First-principles data

When Au on Al's site in wurtzite AlN [P63mc] (charge +1, spin 3/2, about C3v symmetry, nucleus: N with 3 Al at 1.89 to 1.91 Å and 1 Au at 2.11 Å, 2.11 Å from the atom with the most spin, mean of 3 alike) is calculated with HSE06 hybrid DFT, the isotropic ¹⁴N hfcc is 5.69 MHz, the axial part b of the ¹⁴N hyperfine interaction (A∥ = a_iso + 2b) is 6.19 MHz, the ¹⁴N nuclear quadrupole coupling constant is 4.33 MHz, the quadrupole asymmetry parameter is 0.02, the Voronoi atomic spin population ρ is 0.462 electrons and the net s-electron spin within the atom's projector augmented-wave sphere is 0.012 electrons.
When a potassium dopant on a gallium site in wurtzite GaN [P6₃mc] (charge +1, spin 3/2, about Cs symmetry, nucleus: N with 4 Ga at 1.94 to 1.95 Å, 2.87 Å from the atom with the most spin, mean of 3 alike) is calculated with DD-PBE0 on HSE06 geometries (remark: a state with opposed spins is lower; the ground state is unsure), the isotropic ¹⁴N hfcc is 1.56 MHz, the axial part b of the ¹⁴N hyperfine interaction (A∥ = a_iso + 2b) is 0.96 MHz, the ¹⁴N nuclear quadrupole coupling constant is 0.18 MHz and the Voronoi atomic spin population ρ is 0.050 electrons.
When a missing nitrogen atom paired with a carbon dopant on a nitrogen site in BN [F4̄3m] (charge +1, spin 1/2, about Cs symmetry, nucleus: N with 4 B at 1.56 to 1.57 Å, 6.64 Å from the atom with the most spin) is calculated with HSE06 hybrid DFT, the isotropic ¹⁴N hfcc is 1.93 MHz, the axial part b of the ¹⁴N hyperfine interaction (A∥ = a_iso + 2b) is 0.31 MHz, the ¹⁴N nuclear quadrupole coupling constant is -0.07 MHz, the Voronoi atomic spin population ρ is 0.005 electrons, the net s-electron spin within the atom's projector augmented-wave sphere is 0.001 electrons and the Np↑ − Np↓ in the atom's PAW sphere is 0.003 electrons.